First-principles data

DFT-r2SCAN predicts that tetragonal V-Fe-Co compound V3Fe3Co2 in P-4m2, tetragonal (remark: doubtful) has a near-Fermi-level density of states (DOS, window half-width ≈ 0.2 eV) of 0.381 states/eV per atom, a spin polarization near EF of 39.29 % and a maximum local spin moment of 2.769 μ_B.
DFT-PBE predicts that orthorhombic C1 N2 Nb2 V1 in Immm, orthorhombic (remark: doubtful) has a near-Fermi-level density of states (DOS, window half-width ≈ 0.2 eV) of 0.571 states/eV per atom.
DFT (LDA) gives monoclinic titanium hafnium molybdenum carbide Ti2HfMoC4 in C2/m, monoclinic (under uniaxial strain of +2.4% in the [010] direction, other dimensions fixed) a near-Fermi-level density of states (DOS, window half-width ≈ 0.2 eV) of 0.337 states/eV per atom, a total energy per atom referenced to zero strain of 10.14 meV/atom and an applied uniaxial stress (σ > 0 for tension) of 12.82 GPa.
DFT-PBEsol gives monoclinic ordered CoNiGe0.5Si1.5 in Pm, monoclinic (under biaxial strain of +3% in the (001) plane, other dimensions fixed) a near-Fermi-level density of states (DOS, window half-width ≈ 0.2 eV) of 0.416 states/eV per atom.
DFT-PBEsol gives AlV in P-6m2 (+1.5% biaxial strain in the (0001) plane) a near-Fermi-level density of states (DOS, window half-width ≈ 0.2 eV) of 0.706 states/eV per atom, a total energy per atom referenced to zero strain of 6.551 meV/atom and a mean in-plane stress σ∥ (positive = tensile) of 4.867 GPa.
PBE+D3(BJ) predicts that trigonal Se3 Sn1 Te1 Zr1 in P3m1, trigonal has a near-Fermi-level density of states (DOS, window half-width ≈ 0.2 eV) of 0.149 states/eV per atom.
DFT (LDA) predicts that delta-ZrH2 in Fm-3m, cubic (remark: doubtful: the average over energy may be far from the value at the Fermi level itself, and can even change the other way) has a near-Fermi-level density of states (DOS, window half-width ≈ 0.2 eV) of 0.451 states/eV per atom.
DFT-r2SCAN gives rhombohedral manganese telluride Mn2Te3 in R-3c, rhombohedral (+0.8% (0001) biaxial strain) a near-Fermi-level density of states (DOS, window half-width ≈ 0.2 eV) of 0.577 states/eV per atom and a maximum local spin moment of 3.553 μ_B.
DFT-r2SCAN predicts that cubic Rh in Fm-3m, cubic has a near-Fermi-level density of states (DOS, window half-width ≈ 0.2 eV) of 1.248 states/eV per atom, a ⟨vF⟩ of 6.342 10⁵ m/s, a G_VRH of 161.3 GPa, an E_Hill of 406.4 GPa, a single-crystal elastic constant C11 of 444.2 GPa and a single-crystal elastic constant C12 of 200.1 GPa. Measurements on Rh (Fm-3m) find a shear modulus of 153 GPa, a Young's modulus of 370 GPa, a C11 of 413 GPa (single crystal) and a C12 of 194 GPa (single crystal).
DFT-r2SCAN gives orthorhombic iridium platinum germanide IrPtGe2 in Pmn21, orthorhombic (P = 3 GPa) a near-Fermi-level density of states (DOS, window half-width ≈ 0.2 eV) of 0.135 states/eV per atom.
revPBE predicts that cubic Sc-Ag-In compound ScAg2In in Fm-3m, cubic has a near-Fermi-level density of states (DOS, window half-width ≈ 0.2 eV) of 0.409 states/eV per atom and a ⟨vF⟩ of 6.074 10⁵ m/s.
DFT (LDA) gives tetragonal ordered Sn0.5Ge0.5N in I-42d, tetragonal (P = 3 GPa) a near-Fermi-level density of states (DOS, window half-width ≈ 0.2 eV) of 0.023 states/eV per atom.
DFT-PBE gives orthorhombic Au-Cu-Sn compound AuCuSn2 in Imm2, orthorhombic (-3% (100) biaxial strain) (remark: doubtful: the k-mesh, or the interpolation on it, may be too coarse) a near-Fermi-level density of states (DOS, window half-width ≈ 0.2 eV) of 0.353 states/eV per atom.
DFT-PBE predicts that trigonal BaSi2 in P-3m1, trigonal (-3% (0001) biaxial strain) has a near-Fermi-level density of states (DOS, window half-width ≈ 0.2 eV) of 0.293 states/eV per atom, a ⟨vF⟩ of 5.574 10⁵ m/s, a total energy per atom referenced to zero strain of 19.61 meV/atom and a mean in-plane stress σ∥ (positive = tensile) of -4.260 GPa.
DFT-r2SCAN gives hexagonal Nb1 S1 Se1 in P-6m2, hexagonal a near-Fermi-level density of states (DOS, window half-width ≈ 0.2 eV) of 0.870 states/eV per atom.
LAK predicts that tetragonal gallium antimonide GaSb in I-4m2, tetragonal ([110] axis strained uniaxially by -1.5%) has a near-Fermi-level density of states (DOS, window half-width ≈ 0.2 eV) of 0.393 states/eV per atom, a ⟨vF⟩ of 11.85 10⁵ m/s and an applied uniaxial stress (σ > 0 for tension) of -1.214 GPa.